First-principles data

1. Ge2Te3 [P-31m], +1.5% uniaxial strain along [0001]: rev-vdW-DF2 density of states within about 0.2 eV of the Fermi energy 0.444 states/eV per atom, E_strain 0.538 meV per atom, uniaxial stress (tension positive) 0.422 GPa
2. CoZr4N5 [I4/m]: r²SCAN (remark: not the ground state) density of states within about 0.2 eV of the Fermi energy 0.225 states/eV per atom, spin polarisation near the Fermi level 0.13 %, largest atomic spin magnetic moment 2.128 μB